First-principles data

Calculations on NS2 (P4_2nm, No. 102) with TASK yield a calculated smallest direct gap of 2.011 eV.
Calculations on InSiO3 (P-31m) (-2% uniaxial strain along [1-100]) with evGW0@r2SCAN yield a calculated smallest direct gap of 4.681 eV.
Calculations on FeCo8 (I4/mmm, No. 139) (uniaxially strained by +1.6% along [100], zero transverse strain) with MEAM (force field) yield an energy relative to the unstrained cell of 2.854 meV/atom and a uniaxial stress, positive in tension of 4.999 GPa.
Calculations on ordered Al0.5Ga0.5PTe2Se2 (P1, No. 1) (+0.5% [100] uniaxial strain) with GLLB-SC (remark: doubtful) yield a hole mass (harmonic mean over directions) of 0.573 m_e.